First-principles data

We ran GGA-PBEsol on BiIn₂Ni₂Co₂Sb in Pm, No. 6 and found that its mean density of states in a window of roughly ±0.2 eV centred on E_F is 0.628 states/eV per atom. We ran BEEF-vdW on Pd₂Co₅ in C2/m, No. 12 and found that its mean density of states in a window of roughly ±0.2 eV centred on E_F is 0.945 states/eV per atom, its spin polarization around the Fermi energy is -76.34 % and its largest single-site spin moment (m_max) is 1.784 μ_B. We ran r²SCAN on Al₂Sc₃Lu₃N in Fmm2, No. 42 and found that its mean density of states in a window of roughly ±0.2 eV centred on E_F is 0.856 states/eV per atom. We ran r2SCAN+rVV10 on MoLuN₂ in R3̄m, No. 166 (on the lattice of ScMoN2) and found that its mean density of states in a window of roughly ±0.2 eV centred on E_F is 0.330 states/eV per atom and its average band velocity magnitude at E_F is 5.283 10⁵ m/s. We ran BEEF-vdW on Tl₂VF₄ in I4/mmm, No. 139 (-3% biaxial strain in the (110) plane) and found that its mean density of states in a window of roughly ±0.2 eV centred on E_F is 0.208 states/eV per atom, its spin polarization around the Fermi energy is 87.80 % and its largest single-site spin moment (m_max) is 2.627 μ_B. When Mo₂TiSe₆ in P3m1, No. 156 (+1.8% shear strain between [1-100] and [11-20]) is calculated with DFT-LDA (remark: doubtful: the average over energy may be far from the value at the Fermi level itself, and can even change the other way), the mean density of states in a window of roughly ±0.2 eV centred on E_F is 0.205 states/eV per atom. When WReS₄ in R3m, No. 160 is calculated with OFR2 (remark: doubtful: the average over energy may be far from the value at the Fermi level itself, and can even change the other way), the mean density of states in a window of roughly ±0.2 eV centred on E_F is 0.681 states/eV per atom. We ran r2SCAN+SOC on MoRu in R-3m and found that its mean density of states in a window of roughly ±0.2 eV centred on E_F is 0.972 states/eV per atom. We ran DFT-LDA on ZnRh₄Zr₂Sc in R3̄m, No. 166 and found that its mean density of states in a window of roughly ±0.2 eV centred on E_F is 0.650 states/eV per atom. We ran WC on PtGe in P6̄m2, No. 187 (remark: doubtful: it relaxed to a cell whose proportions differ from the given one's by over 8%) and found that its mean density of states in a window of roughly ±0.2 eV centred on E_F is 0.283 states/eV per atom and its average band velocity magnitude at E_F is 4.269 10⁵ m/s. When PbHg₄Te₅ in R3̄m, No. 166 is calculated with GGA-PBEsol (remark: doubtful), the mean density of states in a window of roughly ±0.2 eV centred on E_F is 0.488 states/eV per atom. When Os₄Sr₂GeP₃ in Amm2, No. 38 is calculated with vdW-DF3-opt2, the mean density of states in a window of roughly ±0.2 eV centred on E_F is 0.387 states/eV per atom.